{"formula": "amorphous oxide of In and Ga in the atomic ratio 2:1", "case": "In atom (bonded to 5 O; 3.82 Å from the defect) at interstitial H (charge +1; as a hydroxyl; nearest metals Ga at 2.6 Å, In at 2.7 Å, In at 2.8 Å, In at 2.8 Å and Ga at 3.1 Å)", "xc": "r2SCAN", "remark": "such values missed their lab check, which had only other elements; a learned potential made the glass", "¹¹⁵In C_Q [MHz]": -347, "η (EFG)": 0.72}
{"formula": "amorphous oxide of In and Zn in the atomic ratio 2:1", "case": "In atom (bonded to 5 O and 1 H; to 5 O without the defect; 2.04 Å from the defect) at an O vacancy holding one H (charge -1; as H on metal; the missing O was bonded to 4 In; nearest metals In at 1.7 Å, In at 2.4 Å, In at 2.5 Å, In at 2.5 Å and Zn at 2.8 Å)", "xc": "r2SCAN", "remark": "such values missed their lab check, which had only other elements; a learned potential made the glass; it may ionize in a larger cell; metals trap two of the electrons, and in HSE06 such forms are almost never as stable as charge +1; includes a lasting rearrangement of the glass", "¹¹⁵In C_Q [MHz]": 307, "η (EFG)": 0.42}
{"formula": "amorphous In-Ga oxide (In:Ga = 3:1)", "case": "In atom (bonded to 5 O at 2.11 to 2.22 Å), defect-free, quenched sample 6", "xc": "HSE06 on r2SCAN geometries", "remark": "such values missed their lab check, which had only other elements; a learned potential made the glass", "¹¹⁵In C_Q [MHz]": 213}
{"formula": "amorphous oxide of In and Ga in the atomic ratio 1:1", "case": "In atom (neighbours O at 2.15, 2.15, 2.16, 2.26, 2.30 and 2.37 Å; nearest metal Ga at 3.04 Å; 3.56 Å from the defect) at interstitial H (charge +1; as a hydroxyl; nearest metals Ga at 2.4 Å, Ga at 2.4 Å, In at 2.8 Å, In at 2.9 Å and Ga at 3.0 Å)", "xc": "HSE06 on r2SCAN geometries", "remark": "such values missed their lab check, which had only other elements; a learned potential made the glass; includes a lasting rearrangement of the glass", "¹¹⁵In C_Q [MHz]": 138, "η (EFG)": 0.82}
{"formula": "a-In–Ga–Zn–O with cation ratio In:Ga:Zn = 4:1:1", "case": "In atom (bonded to 5 O and 1 H; to 6 O without the defect; 1.98 Å from the defect) at interstitial H (charge -1; as H on metal; nearest metals Ga at 1.6 Å, In at 2.0 Å, In at 3.1 Å, In at 3.3 Å and In at 3.4 Å)", "xc": "HSE06 on r2SCAN geometries", "remark": "such values missed their lab check, which had only other elements; a learned potential made the glass; usually not the lowest form at this charge; includes a lasting rearrangement of the glass", "¹¹⁵In C_Q [MHz]": 216}
{"formula": "InGaZnO4 (amorphous, quench rate = 3 K/ps)", "case": "In atom (bonded to 5 O; 3.53 Å from the defect) at an O vacancy holding one H (charge -1; as H on metal; the missing O was bonded to 2 In and 1 Zn; nearest metals In at 1.8 Å, In at 1.9 Å, Zn at 2.2 Å, Ga at 3.3 Å and Zn at 3.5 Å)", "xc": "LAK on r2SCAN geometries", "remark": "such values missed their lab check, which had only other elements; a learned potential made the glass; it may ionize in a larger cell; metals trap two of the electrons, and in HSE06 such forms are almost never as stable as charge +1", "¹¹⁵In C_Q [MHz]": 270}
{"formula": "amorphous In-Zn oxide (In:Zn = 1:3)", "case": "In atom (bonded to 5 O at 2.05 to 2.24 Å), defect-free, quenched sample 6", "xc": "r2SCAN", "remark": "such values missed their lab check, which had only other elements; a learned potential made the glass; the sign means little, as η is near 1", "¹¹⁵In C_Q [MHz]": 119, "η (EFG)": 0.92}
{"formula": "a-In–Ga–Zn–O with cation ratio In:Ga:Zn = 10:1:1", "case": "In atom (bonded to 6 O; 2.82 Å from the defect) at interstitial H (charge -1; as a hydroxyl; nearest metals In at 2.6 Å, In at 2.6 Å, In at 2.8 Å, In at 2.9 Å and Zn at 2.9 Å)", "xc": "HSE06 on r2SCAN geometries", "remark": "such values missed their lab check, which had only other elements; a learned potential made the glass; metals trap two of the electrons, and in HSE06 such forms are almost never as stable as charge +1; includes a lasting rearrangement of the glass; the sign means little, as η is near 1", "¹¹⁵In C_Q [MHz]": -119}